Computed values

According to r2SCAN meta-GGA, Au8InAl2 (C2/m) has an electronic density of states at the Fermi level N(EF) of 0.23 per eV per atom. According to r2SCAN meta-GGA, the titanium niobium gallium carbide Ti₄Nb₂Ga₃C₃ (C2/c, monoclinic) has an electronic density of states at the Fermi level N(EF) of 0.38 per eV per atom. According to r2SCAN+rVV10, YTe2Se (Cmcm) has an electronic density of states at the Fermi level N(EF) of 0.15 per eV per atom. At the r2SCAN meta-GGA level, NiPd4Zn5 (P4/mmm) shows an electronic density of states at the Fermi level N(EF) of 0.33 per eV per atom. At the r2SCAN meta-GGA level, Pt3AuB (C2/m) shows an electronic density of states at the Fermi level N(EF) of 0.31 per eV per atom. At the r2SCAN meta-GGA level, intermetallic In₂Sn (R3̄m, rhombohedral) shows an electronic density of states at the Fermi level N(EF) of 0.39 per eV per atom. At the r2SCAN meta-GGA level, the scandium iron germanide ScFeGe (P4/nmm, tetragonal) shows an electronic density of states at the Fermi level N(EF) of 0.53 per eV per atom. At the r2SCAN+rVV10 level, the potassium sodium nitride KNaN (C2/m, monoclinic) shows an electronic density of states at the Fermi level N(EF) of 0.34 per eV per atom. According to r2SCAN meta-GGA, intermetallic CaLa₃Zn₂ (P4/mmm, tetragonal) has an electronic density of states at the Fermi level N(EF) of 0.66 per eV per atom. According to r2SCAN meta-GGA, the strontium silver silicide SrAgSi (P6̄m2, hexagonal) has an electronic density of states at the Fermi level N(EF) of 0.58 per eV per atom. According to r2SCAN+rVV10, ordered HgTe₀.₅Se₀.₅ (I4̄2d, tetragonal) has an electronic density of states at the Fermi level N(EF) of 0.006 per eV per atom. According to r2SCAN meta-GGA, intermetallic RuPd₄Al₅ (P4/mmm, tetragonal) has an electronic density of states at the Fermi level N(EF) of 0.25 per eV per atom.